DFT results

At the PBEsol level, the band of the bend of OH bonded to Si (the highest in wavenumber of 3 such; one mode per cell) at the reacting site before the step O-H* + (O)2Hf(C5H5)(NMe2)* → (O)3Hf(C5H5)* + HNMe2 (earlier: HfCp(NMe2)3 binds at O-H and loses NMe2 as HNMe2, then the grafted group loses NMe2 as HNMe2 to another O-H) on a-SiO₂ surface at a coverage of 4.1 OH/nm² (cell area 1.5 nm²) (remark: not checked against measurements; one small patch, and a learned potential made the glass) shows a surface-normal component of the infrared intensity per cell of 23 km/mol.